DFT results

Compound; System; Theory; Remark; Result
amorphous SiO₂ surface bearing 4.1 OH groups per nm²; "MoCl5 adsorbed on a full inhibitor layer of bis(dimethylamino)dimethylsilane (bound by SiMe2(NMe2)2 + H* → SiC4H12N* + C2H7N; 2.1 per nm²), cell footprint 1.45 nm²"; transition-state theory on rev-vdW-DF2//r²SCAN+rVV10; "not checked against measurements; one patch of a glass that a learned potential made; the slab has a lower form; with estimated vibrations"; "Arrhenius activation energy of molecular desorption at 400 °C 0.83 eV; common logarithm of k_des in s⁻¹ for the molecularly adsorbed species leaving intact at 250 °C 10.3; common logarithm of k_des in s⁻¹ for the molecularly adsorbed species leaving intact at 400 °C 12.1; common logarithm of k_des in s⁻¹ for the molecularly adsorbed species leaving intact at 550 °C 13.2"
clean TiN(100) surface; "MoO2Cl2 adsorbed on a full inhibitor layer of butyltrihydroxysilane (bound by Si(nBu)(OH)3 → SiC4H11O3* + ½ H2; 5.6 per nm²), less one molecule per cell,, cell footprint 1.78 nm²"; transition-state theory on optB88-vdW//r²SCAN+rVV10; "not checked against measurements; it binds more strongly between the inhibitors; with estimated vibrations"; "Arrhenius activation energy of molecular desorption at 400 °C 0.96 eV; common logarithm of k_des in s⁻¹ for the molecularly adsorbed species leaving intact at 250 °C 9.8; common logarithm of k_des in s⁻¹ for the molecularly adsorbed species leaving intact at 400 °C 11.9; common logarithm of k_des in s⁻¹ for the molecularly adsorbed species leaving intact at 550 °C 13.2"
bare Ru(0001); "RuO4 adsorbed on a full inhibitor layer of 3-hexyne (bound by hexyne → C6H9* + ½ H2; 3.2 per nm²), 1.57 nm² cell"; transition-state theory on optB88-vdW//r²SCAN+rVV10; "not checked against measurements; the adsorbed precursor is ionized, so this holds only at about one per cell; with estimated vibrations"; "Arrhenius activation energy of molecular desorption at 250 °C 0.97 eV; common logarithm of k_des in s⁻¹ for the molecularly adsorbed species leaving intact at 150 °C 3.8; common logarithm of k_des in s⁻¹ for the molecularly adsorbed species leaving intact at 250 °C 6.1; common logarithm of k_des in s⁻¹ for the molecularly adsorbed species leaving intact at 350 °C 7.5"
bare tungsten(110); "MoCl5 adsorbed on a full inhibitor layer of acetylacetone (enol) (bound by Hacac → C5H7O2* + ½ H2; 2.7 per nm²), cell footprint 1.48 nm²"; transition-state theory on optB88-vdW//r²SCAN+rVV10; "not checked against measurements; the inhibitors move aside, over an unknown barrier; with estimated vibrations"; "Arrhenius activation energy of molecular desorption at 400 °C 1.00 eV; common logarithm of k_des in s⁻¹ for the molecularly adsorbed species leaving intact at 250 °C 9.0; common logarithm of k_des in s⁻¹ for the molecularly adsorbed species leaving intact at 400 °C 11.2; common logarithm of k_des in s⁻¹ for the molecularly adsorbed species leaving intact at 550 °C 12.5"
bare copper(111); "HfCl4 adsorbed on a full inhibitor layer of 2,2,6,6-tetramethyl-3,5-heptanedione (enol) (bound by Hthd → C11H19O2* + ½ H2; 1.3 per nm²), cell footprint 1.48 nm²"; transition-state theory on optB88-vdW//r²SCAN+rVV10; "not checked against measurements; the inhibitors move aside, over an unknown barrier; with estimated vibrations"; "Arrhenius activation energy of molecular desorption at 250 °C 0.64 eV; common logarithm of k_des in s⁻¹ for the molecularly adsorbed species leaving intact at 150 °C 8.8; common logarithm of k_des in s⁻¹ for the molecularly adsorbed species leaving intact at 250 °C 10.3; common logarithm of k_des in s⁻¹ for the molecularly adsorbed species leaving intact at 350 °C 11.3"
amorphous TiO₂ surface bearing 4.1 OH groups per nm²; "tetrakis(dimethylamido)hafnium adsorbed on a full inhibitor layer of ethanol (bound by EtOH + OH* → C2H5O* + H2O; 4.1 per nm²), less one molecule per cell,, cell footprint 1.46 nm²"; transition-state theory on r²SCAN+rVV10; "not checked against measurements; one patch of a glass that a learned potential made; with estimated vibrations"; "Arrhenius activation energy of molecular desorption at 250 °C 1.70 eV; log10 of the prefactor of molecular desorption in s⁻¹ at 250 °C 23.0; common logarithm of k_des in s⁻¹ for the molecularly adsorbed species leaving intact at 150 °C 2.7; common logarithm of k_des in s⁻¹ for the molecularly adsorbed species leaving intact at 250 °C 6.6; common logarithm of k_des in s⁻¹ for the molecularly adsorbed species leaving intact at 350 °C 9.2"
amorphous Si3N4 with 4.3 NH2 and 4.3 NH per nm²; "bis(acetylacetonato)dioxomolybdenum adsorbed on a full inhibitor layer of acetic acid (bound by AcOH + NH2* → C2H3O2* + NH3; 4.3 per nm²), 1.16 nm² cell"; transition-state theory on rev-vdW-DF2//r²SCAN+rVV10; "not checked against measurements; one patch of a glass that a learned potential made; the slab has a lower form; with estimated vibrations"; "Arrhenius activation energy of molecular desorption at 250 °C 0.76 eV; common logarithm of k_des in s⁻¹ for the molecularly adsorbed species leaving intact at 150 °C 9.5; common logarithm of k_des in s⁻¹ for the molecularly adsorbed species leaving intact at 250 °C 11.3; common logarithm of k_des in s⁻¹ for the molecularly adsorbed species leaving intact at 350 °C 12.4"
amorphous Al₂O₃ surface bearing 7.2 OH groups per nm²; 1,2-ethanedithiol adsorbed, cell footprint 1.11 nm²; transition-state theory on rev-vdW-DF2//r²SCAN+rVV10; "not checked against measurements; one patch of a glass that a learned potential made; the slab has a lower form"; "Arrhenius activation energy of molecular desorption at 250 °C 0.88 eV; common logarithm of k_des in s⁻¹ for the molecularly adsorbed species leaving intact at 150 °C 7.5; common logarithm of k_des in s⁻¹ for the molecularly adsorbed species leaving intact at 250 °C 9.5; common logarithm of k_des in s⁻¹ for the molecularly adsorbed species leaving intact at 350 °C 10.9; common logarithm of k_des in s⁻¹ for the molecularly adsorbed species leaving intact at 450 °C 11.8"
bare WC(0001), ending in W; tetrakis(dimethylamido)hafnium adsorbed, 0.88 nm² cell; transition-state theory on optB88-vdW//r²SCAN+rVV10; not checked against measurements; "Arrhenius activation energy of molecular desorption at 250 °C 3.59 eV; common logarithm of k_des in s⁻¹ for the molecularly adsorbed species leaving intact at 150 °C -18.6; common logarithm of k_des in s⁻¹ for the molecularly adsorbed species leaving intact at 250 °C -10.4; common logarithm of k_des in s⁻¹ for the molecularly adsorbed species leaving intact at 350 °C -4.9; common logarithm of k_des in s⁻¹ for the molecularly adsorbed species leaving intact at 450 °C -0.9"
bare molybdenum(110); "bis(ethylbenzene)molybdenum adsorbed on a full inhibitor layer of ethanol (bound by EtOH → C2H5O* + ½ H2; 5.9 per nm²), less one molecule per cell,, cell footprint 1.54 nm²"; transition-state theory on optB88-vdW//r²SCAN+rVV10; "not checked against measurements; the reference layer relaxed to a lower form; with estimated vibrations"; "Arrhenius activation energy of molecular desorption at 250 °C 0.82 eV; common logarithm of k_des in s⁻¹ for the molecularly adsorbed species leaving intact at 150 °C 8.7; common logarithm of k_des in s⁻¹ for the molecularly adsorbed species leaving intact at 250 °C 10.6; common logarithm of k_des in s⁻¹ for the molecularly adsorbed species leaving intact at 350 °C 11.8"
amorphous HfO₂ surface bearing 6.7 OH groups per nm²; dimethylbis(methylcyclopentadienyl)hafnium adsorbed, cell footprint 1.19 nm²; transition-state theory on r²SCAN+rVV10; "not checked against measurements; crowded by its periodic images; one patch of a glass that a learned potential made"; "Arrhenius activation energy of molecular desorption at 250 °C 1.30 eV; log10 of the prefactor of molecular desorption in s⁻¹ at 250 °C 18.1; common logarithm of k_des in s⁻¹ for the molecularly adsorbed species leaving intact at 150 °C 2.6; common logarithm of k_des in s⁻¹ for the molecularly adsorbed species leaving intact at 250 °C 5.5; common logarithm of k_des in s⁻¹ for the molecularly adsorbed species leaving intact at 350 °C 7.5; common logarithm of k_des in s⁻¹ for the molecularly adsorbed species leaving intact at 450 °C 9.0"
Cu2O(100) with 5.6 bridging OH per nm² (a model of copper's native oxide); tricarbonyl(1,3-cyclohexadiene)ruthenium adsorbed, 1.43 nm² cell; transition-state theory on HSE06-D3(BJ)//r²SCAN+rVV10; not checked against measurements; "Arrhenius activation energy of molecular desorption at 250 °C 0.76 eV; common logarithm of k_des in s⁻¹ for the molecularly adsorbed species leaving intact at 150 °C 8.6; common logarithm of k_des in s⁻¹ for the molecularly adsorbed species leaving intact at 250 °C 10.3; common logarithm of k_des in s⁻¹ for the molecularly adsorbed species leaving intact at 350 °C 11.5; common logarithm of k_des in s⁻¹ for the molecularly adsorbed species leaving intact at 450 °C 12.3"